Formula  Symmetry  Case  Method  Remark  Isotropic component of the tin-119 hyperfine tensor [MHz]  Axial component b of the tin-119 hyperfine tensor (A∥ = A_iso + 2b) [MHz]
rutile SnO2  P42/mnm  Co(Sn), charge +1, spin 1, about C2v symmetry, nucleus: Sn with 6 O at 2.06 to 2.09 Å, 3.15 Å from the atom with the most spin, mean of 2 alike  PBEsol on HSE06 geometries  the ground state is unsure; another electronic state than HSE06's; not a gapped ground state in this method; the isotropic part lacks core polarization  57.7  -0.40